Simulation summary

AlZn<sub>3</sub> (Pm-3m)
functional: anisotropic Eliashberg theory in PBEsol
superconducting critical temperature T<sub>c</sub> (anisotropic Migdal–Eliashberg): 0.8 K

BeSc<sub>2</sub>Zn (Fm-3m)
functional: anisotropic Eliashberg theory in PBEsol
superconducting critical temperature T<sub>c</sub> (anisotropic Migdal–Eliashberg): 0.6 K

AgBaCu (P-6m2)
functional: anisotropic Eliashberg theory in PBEsol
superconducting critical temperature T<sub>c</sub> (anisotropic Migdal–Eliashberg): 0.0 K

AgLi<sub>2</sub>Pb (F-43m)
functional: anisotropic Eliashberg theory in PBEsol
superconducting critical temperature T<sub>c</sub> (anisotropic Migdal–Eliashberg): 0.3 K

PdSbTi<sub>6</sub> (Pm-3)
functional: anisotropic Eliashberg theory in PBEsol
superconducting critical temperature T<sub>c</sub> (anisotropic Migdal–Eliashberg): 1.9 K

La3Ge (Cmcm)
functional: anisotropic Eliashberg theory in PBEsol
superconducting critical temperature T<sub>c</sub> (anisotropic Migdal–Eliashberg): 5.9 K

Lu<sub>2</sub>NiPd (P4/mmm)
functional: anisotropic Eliashberg theory in PBEsol
superconducting critical temperature T<sub>c</sub> (anisotropic Migdal–Eliashberg): 0.0 K

B<sub>2</sub>CErPt<sub>2</sub> (I4/mmm)
functional: anisotropic Eliashberg theory in PBEsol
superconducting critical temperature T<sub>c</sub> (anisotropic Migdal–Eliashberg): 17.0 K